DFT results

Q: What does vdW-DF3-opt1 give for SiH4 in C2/c (at 6 GPa)?
A: The atomic volume is 8.1 A^3/atom.